First-principles data

| Compound | Symmetry | Case | Method | Remark | Net magnetic moment [μB per atom] |
|---|---|---|---|---|---|
| Co2Pd2Ni5(100) surface | C2/m | film thickness 20.5 Å | DFT (r2SCAN) | - | 0.94 |
| CrAl3 | - | (0001) thin film, t ≈ 9 Å, outermost Al atoms replaced with In | hybrid DFT (HSE06) | - | 0.85 |
| USiS | P4/nmm | (100) surface, 7.4 Å film | DFT (PBEsol) | - | 0.61 |
| Cr3Rh4(100) surface | I4/mmm | film thickness 6.6 Å | DFT (r2SCAN) | doubtful | 0.12 |
| potassium manganese chloride(010) surface | P2_1/m | film thickness 7.8 Å | HISS | not the ground state | 1.00 |
| CoPt5(101) surface | P4/mmm | film thickness 10.6 Å | hybrid DFT (HSE06) | - | 0.68 |
| rhombohedral LaNiO3(11-20) surface | - | film thickness 5.4 Å | HSEsol | - | 0.20 |
| FeRuCo6Ni6 | Amm2 | - | DFT (r2SCAN) | - | 1.39 |
| V2MnPd8(001) surface | C2/m | film thickness 11.7 Å | DFT (PBEsol) | doubtful | 0.15 |
| BaMnPF(100) surface | P4/nmm | film thickness 3.9 Å | DFT-LDA | - | 0.81 |
| MnCo(100) surface | Pmma | film thickness 5.8 Å | DFT-LDA | doubtful | 0.14 |
| ZrFeNiPd3 | R3m | - | r2SCAN-L | - | 0.57 |
| KLiMnCl6 | P312 | - | DFT (PBEsol) | - | 0.33 |
| Li2MnTeO6 | C2 | - | DFT (PBEsol) | - | 0.30 |
| BaIr(11-20) surface | R-3m | film thickness 4.4 Å | DFT (r2SCAN) | - | 0.00 |
| PbMnBr4 | P2/m | - | HSE06+D3 | - | 0.83 |